{"formula": "monoclinic Ag4Ge2S4TeSe", "sg": "No. 8", "xc": "optB86b-vdW", "remark": "doubtful: it includes the strain energy of another functional's geometry", "excess enthalpy over a mechanical mixture of Cmc21 Ag2GeS2Se and Cmc21 Ag2GeS2Te [meV/atom]": 2.965}